Simulation summary

Compound & Symmetry & Functional & Remark & Formation energy referenced to the I4/mcm phases of NaAgF$_4$ and NaAuF$_4$ [meV/atom] \\
\hline
Na$_2$AgAuF$_8$ & Fmmm & DFT (LDA) & doubtful: it includes the strain energy of another functional's geometry & 1.194 \\